Within ωB97X-D3(BJ), the product complex of the gas-phase ligand exchange WH(CH3)5 + BH3 → WH2(CH3)4 + BH2CH3 (singlet) is found to have a W–H Mayer bond order (longer extra bond linking the reactants) of 0.27 and a Hirshfeld partial charge summed over the first reactant's atoms of 0.00 e.